First-principles data

Ga-Zn-O in the amorphous phase (Ga:Zn at. ratio 1:5), Zn atom (bonded to 5 O; to 4 O without the defect; 2.31 Å from the defect) at interstitial H (charge -1; as a hydroxyl; nearest metals Zn at 2.3 Å, Zn at 2.3 Å, Ga at 2.4 Å, Zn at 2.4 Å and Zn at 2.6 Å)
functional: LAK on r²SCAN geometries
remark: such values missed their lab check; a learned potential made the glass; it may ionize in a larger cell; metals trap two of the electrons, and in HSE06 such forms are almost never as stable as charge +1
C_Q(⁶⁷Zn): -20.7 MHz

the aqueous oxidation of the Si-As bond of SiF3-AsH2 (a cluster model of arsenic-doped silicon) by HO2⁻, 3 further explicit waters, etchant at 1 mol/L, multistep oxidation
functional: PBE0-D3(BJ)/SMD//B3LYP-D4
remark: this method missed its lab check; the change with temperature is unreliable
log10 of the Eyring rate constant per bond (s⁻¹) at 80 °C and 1 M etchant: 7.9